Calculated properties

| formula | space group | method | average distance d_avg from Nb to the 15 nearest atoms [Å] |
|---|---|---|---|
| TaNb7AlGaGe2 | P1 | DFT-r2SCAN | 3.078 |